| compound | symmetry | method | remark | enthalpy of mixing ΔH_mix from the Cmc21 end members Cu2SiSeTe2 and Cu2SnSeTe2 [meV atom⁻¹] |
|---|---|---|---|---|
| Cu4SnSiSe2Te4 | Cm | WC | doubtful: it includes the strain energy of another functional's geometry | 2.564 |